Formula; Case; Theory; Remark; Result
Σ19 (116)[11̄0] symmetric tilt bicrystal of bcc Mo with Cu at the grain boundary; sitting substitutionally on Mo positions, solute excess counted as 1.63 solute atoms per nm²; r²SCAN + Landauer transport; "this method missed its lab check on pure metals' clean boundaries; may not be converged"; "specific resistance added to the clean boundary's -0.049 fΩ m²; specific resistance 0.801 fΩ m²; mean electron reflection probability 49.7 %; Landauer conductance per area 0.6203 ×10¹⁵ S/m²"
Ni at the Σ5 (210)[001] symmetric tilt grain boundary in fcc Cu; substituting for Cu, 3.5 solute atoms per nm²; LAK + Landauer transport; "the same calculation in r2SCAN missed its lab check on pure metals' clean boundaries; the solute hardly binds there; the solute's site lies off the boundary plane"; "specific resistance added to the clean boundary's 0.052 fΩ m²; specific resistance 0.198 fΩ m²; mean electron reflection probability 18.6 %; Landauer conductance per area 0.9401 ×10¹⁵ S/m²"
Si solute at the (112̄1)[11̄00] STGB in hcp Ru; sitting substitutionally on Ru positions, solute excess counted as 2.39 solute atoms per nm²; r²SCAN + Landauer transport; "this method missed its lab check on pure metals' clean boundaries; the solute changed the boundary's structure; may not be converged"; "specific resistance added to the clean boundary's 0.149 fΩ m²; specific resistance 0.545 fΩ m²; mean electron reflection probability 46.1 %; Landauer conductance per area 0.8450 ×10¹⁵ S/m²"
Sn_Al substitution at the Σ3 (112)[11̄0] STGB in CsCl-type NiAl; solute coverage 1.24 atoms/nm²; PBEsol + Landauer transport; "the same calculation in r2SCAN missed its lab check on pure metals' clean boundaries; may not be converged"; "specific resistance added to the clean boundary's 0.021 fΩ m²; specific resistance 0.302 fΩ m²; mean electron reflection probability 24.1 %; Landauer conductance per area 0.7979 ×10¹⁵ S/m²"
fcc Ir Σ11 (113)[11̄0] symmetric tilt GB with Al at the boundary; sitting substitutionally on Ir positions, solute excess counted as 1.17 solute atoms per nm²; PBEsol + SOC + Landauer transport; "the same calculation in r2SCAN missed its lab check on pure metals' clean boundaries; may not be converged"; "specific resistance added to the clean boundary's 0.072 fΩ m²; specific resistance 0.400 fΩ m²; mean electron reflection probability 43.7 %; Landauer conductance per area 1.092 ×10¹⁵ S/m²"
C interstitial at the asymmetric Σ75 (3 4̄ 0)/(2 1̄1 10) grain boundary in fcc Rh (misorientation 52.2°); MLIP stability rank 3/141 (rank 1 most stable), solute coverage 0.92 atoms/nm²; PBEsol + Landauer transport; the same calculation in r2SCAN missed its lab check on pure metals' clean boundaries; "specific resistance added to the clean boundary's 0.014 fΩ m²; specific resistance 0.437 fΩ m²; mean electron reflection probability (incident from the (3 -4 0) grain) 50.6 %; mean electron reflection probability (incident from the (2 -11 10) grain) 50.0 %; Landauer conductance per area 1.150 ×10¹⁵ S/m²"